| Formula | Functional | Remark | Result |
|---|---|---|---|
| Σ51 (551)[1-10] symmetric tilt grain boundary in diamond-cubic Si | DFT (r2SCAN) | - | r_min(Si–Si) 2.29 Å |
| the (305)[010] symmetric tilt grain boundary in C11b WSi2 | DFT (r2SCAN) | a lower structure may exist | r_min(Si–Si) 2.23 Å; minimum Si-W distance 2.45 Å; r_min(W–W) 2.99 Å |